{"formula": "ordinary bond between two Ge atoms near the GeO2/Ge(001) boundary in model 2", "case": "0.3 Å into the Ge from interface 1, at a site bonded to 3 Ge + 1 O", "xc": "TASK", "remark": "one site in one model; shallow levels aren't counted", "stable charge across the gap of Ge [e]": 0.00}